Calculated properties

low quartz (SiO2), B_Si–Na_i, charge -1, spin 1/2, about C1 symmetry, nucleus: Na with 6 O at 2.14 to 2.49 Å, part of the defect, 3.02 Å from the atom with the most spin by PBEsol on HSE06 geometries (remark: this charge is never the stable one; the isotropic part lacks core polarization) → isotropic ²³Na hyperfine coupling a 9.99 MHz, axial ²³Na hyperfine coupling b (A∥ = a + 2b) 0.50 MHz